DFT results

ωB97M-V//ωB97X-D3(BJ) predicts that gaseous CrO2H (name: hydridodioxochromium) (remark: not checked against measurements) has an EA (adiabatic) of 3.19 eV.